Task: estimate the HSE result for the (100) GaAg2CaS4 surface (space group I-42m) (10.2 Å thick layer) (remark: doubtful: it includes the strain energy of another functional's geometry).
Answer: surface energy 0.36 J/m2

Q: What does GGA-PBEsol give for the (100) surface of InBi3Te4 (space group I4/mmm) (9.6 Å film)?
A: The surface energy is 0.24 J/m2.

Q: What does BLYP give for the (110) Al5Pd4Co surface (space group P4/mmm) (8.5 Å thick layer) (remark: doubtful: it includes the strain energy of another functional's geometry)?
A: The surface energy is 0.79 J/m2.

Task: estimate the r²SCAN result for the (010) surface of Ga3Al2P2Sb3 (space group Cm) (6.2 Å film).
Answer: surface energy 0.72 J/m2

Q: What does r²SCAN give for the (010) surface of SrNi2Ga2 (space group Fddd) (7.8 Å film)?
A: The surface energy is 1.14 J/m2.

Q: What does GGA-PBEsol give for the (110) Al4ScY3 surface (space group P4/mmm) (4.9 Å thick layer)?
A: The surface energy is 1.22 J/m2.

Q: What does GGA-PBEsol give for the (110) Mn3TaTi2 surface (space group P4/mmm) (8.4 Å thick layer) (remark: doubtful)?
A: The surface energy is 3.00 J/m2.

Task: estimate the PET-OMAD-S+D3(BJ) (machine-learned potential) result for the (100) AlGa2As3 surface (space group C2) (18.0 Å thick layer).
Answer: surface energy 1.01 J/m2

Task: estimate the GGA-PBEsol result for the (010) Sn3AuSb surface (space group P2_1/c) (4.5 Å thick layer).
Answer: surface energy 0.39 J/m2

Q: What does HISS give for the (11-20) GaIn3PSb3 surface (space group R3m) (11.1 Å thick layer) (remark: doubtful: it includes the strain energy of another functional's geometry)?
A: The surface energy is 0.48 J/m2.

Q: What does HSE give for the (110) Al2AgTi surface (space group P4mm) (10.5 Å thick layer) (remark: doubtful: it includes the strain energy of another functional's geometry)?
A: The surface energy is 1.31 J/m2.

Q: What does r2SCAN+rVV10 give for the (101) scheelite-type VYO4 surface (4.6 Å thick layer)?
A: The surface energy is 0.99 J/m2.

Task: estimate the HISS result for the (001) TiSrF6 surface (space group Fm-3m) (12.8 Å thick layer) (remark: doubtful: it includes the strain energy of another functional's geometry).
Answer: surface energy 0.28 J/m2

Task: estimate the GGA-PBEsol result for the (101) Sn2Pd4Ca surface (space group I4/mcm) (11.6 Å thick layer).
Answer: surface energy 1.27 J/m2

Task: estimate the PET-OMat-S (machine-learned potential) result for the (110) surface of AgCu7 (space group P4/mmm) (3.7 Å film).
Answer: surface energy 1.42 J/m2

Task: estimate the GGA-PBEsol result for the (11-20) AlB2-type USi2 surface (10.0 Å thick layer).
Answer: surface energy 1.55 J/m2

Task: estimate the PET-OMAD-S+D3(BJ) (machine-learned potential) result for the (010) AlGa2B2P5 surface (space group Cm) (5.3 Å thick layer).
Answer: surface energy 1.41 J/m2

Q: What does GGA-PBEsol give for the (110) In4TaTi5 surface (space group P4/mmm) (8.3 Å thick layer)?
A: The surface energy is 1.55 J/m2.

Q: What does GGA-PBEsol give for the (001) surface of Ga-III (space group I4/mmm) (11.2 Å film)?
A: The surface energy is 0.55 J/m2.
When Ga (Cmce) is measured, the mean surface energy is 0.77 J/m² (293 K).

Q: What does EAM (force field) give for the (110) Cu2PdPt surface (space group Fm-3m) (10.5 Å thick layer)?
A: The surface energy is 1.88 J/m2.

Q: What does r2SCAN+rVV10 give for the (100) surface of YGe (space group Pnma) (11.8 Å film) (remark: doubtful: it includes the strain energy of another functional's geometry)?
A: The surface energy is 1.80 J/m2.

Q: What does MACE-MPA-0 (machine-learned potential) give for the (11-20) Sc2C surface (space group P-3m1) (8.2 Å thick layer)?
A: The surface energy is 1.54 J/m2.

Task: estimate the r²SCAN result for the (100) surface of RhPd3 (space group I4/mmm) (5.8 Å film) (remark: doubtful: it includes the strain energy of another functional's geometry).
Answer: surface energy 1.90 J/m2

Q: What does HISS+SOC give for the (010) Zn3Mg2S4Se surface (space group Cm) (3.9 Å thick layer) (remark: doubtful: it includes the strain energy of another functional's geometry)?
A: The surface energy is 0.44 J/m2.

Q: What does optB88-vdW give for the (010) surface of Mg2SiO4 (space group Fddd) (7.0 Å film) (remark: doubtful: it includes the strain energy of another functional's geometry)?
A: The surface energy is 1.18 J/m2.

Q: What does r2SCAN+SOC give for the (101) Al4Mo surface (space group I4/m) (12.4 Å thick layer) (remark: doubtful: it includes the strain energy of another functional's geometry)?
A: The surface energy is 1.69 J/m2.

Q: What does WC give for the (11-20) surface of BaAuO2 (space group P63/mmc) (4.2 Å film) (remark: doubtful: it includes the strain energy of another functional's geometry)?
A: The surface energy is 0.43 J/m2.

Task: estimate the GGA-PBEsol result for the (001) surface of Ca2MoN3 (space group P-1) (11.8 Å film).
Answer: surface energy 0.92 J/m2

Q: What does HSEsol give for the (100) Al2ZnW surface (space group I-4m2) (9.2 Å thick layer) (remark: doubtful: it includes the strain energy of another functional's geometry)?
A: The surface energy is 2.61 J/m2.

Task: estimate the DFT-LDA result for the (110) Al3Co2Ti surface (space group P4/mmm) (6.0 Å thick layer) (remark: doubtful: it includes the strain energy of another functional's geometry).
Answer: surface energy 2.36 J/m2

Task: estimate the mBEEF result for the (0001) surface of Rh7Pt2 (space group P-31m) (13.2 Å film) (remark: doubtful: it includes the strain energy of another functional's geometry).
Answer: surface energy 2.20 J/m2

Q: What does r2SCAN+SOC give for the (100) surface of CdZn4SSe4 (space group I-4m2) (4.0 Å film) (remark: doubtful: it includes the strain energy of another functional's geometry)?
A: The surface energy is 0.34 J/m2.